Calculated properties

Within HSE06, Na replacing Sr (NaSr) in Sr₂Mg₄SnGe₃ (space group C222, No. 21) (on 1 of 6 sublattice sites) is found to have a DOS within ~0.4 eV of EF of 0.212 states/eV per atom. Within SOGGA, a (001)-oriented slab of TiPdP (thickness ≈ 11 Å, indices referred to the ordered cell, Hf substituted for the outermost Ti) is found to have a work function φ of 3.74 eV. Within HSE06, O replacing N (ON) in Ti₂N (space group P3̄m1, No. 164) (on 1 of 9 sublattice sites) is found to have a substitution energy E_sub of -1.64 eV. Within rVV10, NbSn2Te2S2Se2 (space group Cm) is found to have a calculated VBM–CBM gap of 0.00 eV.